DFT results

At the PBEsol+D3 level, rhombohedral Ga2NP in R3m, rhombohedral shows a calculated energy gap between occupied and unoccupied states of 0.000 eV.

At the DD-RSH-CAM level, a neutral Rb vacancy (7-fold site) in Rb3RhF6 in P-1 (30-atom cell) shows a calculated energy gap between occupied and unoccupied states of 4.405 eV, a cell spin magnetic moment of 1 Bohr magnetons and a maximum site-projected spin moment of 0.825 Bohr magnetons.

At the HSEsol level, orthorhombic In4NPAs2 in Pmm2, orthorhombic shows a calculated energy gap between occupied and unoccupied states of 0.000 eV.

At the hybrid DFT (HSE06) level, Ir substituting for Ge in orthorhombic magnesium germanium nitride in Pna21, orthorhombic (1 in 8) shows a calculated energy gap between occupied and unoccupied states of 1.496 eV, a cell spin magnetic moment of 1 Bohr magnetons and a maximum site-projected spin moment of 0.466 Bohr magnetons.

According to HLE17, Cd substituting for Mo in scheelite-type strontium molybdate(VI) (1 in 4) has a calculated energy gap between occupied and unoccupied states of 2.313 eV.

At the B3LYP level, Hg substituting for Au in orthorhombic KAuSe in Cmcm, orthorhombic (1 in 8) shows a calculated energy gap between occupied and unoccupied states of 1.117 eV, a cell spin magnetic moment of 1 Bohr magnetons and a maximum site-projected spin moment of 0.205 Bohr magnetons.

According to DFT (LDA), a neutral vacancy on the Ge sublattice (next to 2 Ge and 2 Si) in tetragonal ordered Ge0.6Si0.4 in I41/amd, tetragonal (30-atom cell) (remark: doubtful: a label or description may not fit the structure that was computed) has a calculated energy gap between occupied and unoccupied states of 0.000 eV.

At the HISS level, a neutral Cu interstitial in tetragonal MnSn4Te5 in I4, tetragonal (30-atom cell) (remark: not the ground state; doubtful: the moment doesn't fit the electron count, so bands are partly filled on this k-mesh) shows a calculated energy gap between occupied and unoccupied states of 0.000 eV, a cell spin magnetic moment of 15.5 Bohr magnetons and a maximum site-projected spin moment of 4.684 Bohr magnetons.

At the hybrid DFT (HSE06) level, a neutral vacancy on the N sublattice in monoclinic GaAl4NAs4 in Cm, monoclinic (50-atom cell) shows a calculated energy gap between occupied and unoccupied states of 0.455 eV, a cell spin magnetic moment of 1 Bohr magnetons and a maximum site-projected spin moment of 0.050 Bohr magnetons.

According to rev-vdW-DF2, a neutral vacancy on the Nb sublattice (site 5 of 6) in triclinic Nb3Se5 in P1, triclinic (48-atom cell) has a calculated energy gap between occupied and unoccupied states of 0.000 eV.

According to r²SCANh, monoclinic MgPbSn4Se6 in P2/m, monoclinic (remark: doubtful) has a calculated energy gap between occupied and unoccupied states of 0.129 eV.

At the DFT (PBEsol) level, a neutral C-on-N antisite defect in tetragonal CsNiC2N2Br in I4/mmm, tetragonal (28-atom cell) (remark: doubtful: the moment doesn't fit the electron count, so bands are partly filled on this k-mesh) shows a calculated energy gap between occupied and unoccupied states of 0.000 eV.